Simulation summary

| formula | space group | system | theory | calculated band gap [eV] | measured |
|---|---|---|---|---|---|
| NbW₄ | C2/m | - | BEEF-vdW | 0.0 | - |
| CaRuGa₂ | Pnma | (010) slab, 10.2 Å film | HSE | 0.0 | - |
| ordered Ca₂Zn₀.₇₅Cd₀.₂₅Si | Pm3̄m | - | GGA-PBEsol | 0.0 | - |
| ZrCoGe | Pnma | (001) slab, 10.7 Å film | HSEsol | 0.0 | - |
| nickel molybdate | Cmcm | (110) slab, 14.1 Å film | HSE | 3.1 | bulk NiMoO4 (C2/m): optical gap 2.81 eV (powder, UV-Vis diffuse reflectance) |
| cadmium metastannate | R3c | (112̄0) slab, 11.1 Å film | HISS+SOC | 3.1 | bulk CdSnO3 (perovskite): band gap 3.0 eV |
| In4GaNAs4 | I-4 | (100) surface, 4.5 Å film | HSE03 | 0.6 | - |
| VWMo2Si8 | Cmm2 | - | HSE | 0.0 | - |
| Sr₂SbBr | I4₁/amd | - | HSE | 1.6 | - |
| KCuSe | P6₃/mmc | (112̄0) slab, 6.2 Å film | GGA-PBEsol | 1.7 | - |
| InSbSSe₂ | P3m1 | nanosheet, 1 layer | HSE06+D3(BJ) | 1.3 | - |
| CsRbPdSe₂ | Imm2 | (010) slab, 7.6 Å film | HSE12 | 2.4 | - |
| LaRu₂GeSi | I4mm | - | r²SCAN+SOC | 0.0 | - |
| copper(II) stannate | Pmma | - | PBEsol+SOC | 0.0 | - |
| V₂In | I4/mmm | (110) slab, 6.7 Å film | HSE | 0.0 | - |
| NaLiTeF₆ | P312 | - | WC | 3.5 | - |
| RuCo₂Ag | P3m1 | (112̄0) slab, 7.9 Å film | HSE | 0.0 | - |
| lithium borocarbide | P6₃/mmc | (112̄0) slab, 6.9 Å film | HSE06@PBE | 1.7 | - |
| CsBiSSe | R3m | - | HSE | 1.8 | - |
| LaRhGe2 | Cmcm | - | HISS | 0.0 | - |
| Ti₈Co₇Ir | I4/mmm | - | HSE12 | 0.0 | - |
| BaScAuSe₃ | P2₁/m | (010) slab, 8.1 Å film | r²SCAN+SOC | 1.9 | - |
| Zn₃SSeTe | Imm2 | (100) slab, 6.0 Å film | HSEsol | 2.4 | - |
| LaSnO | P4/nmm | - | r²SCAN | 0.0 | - |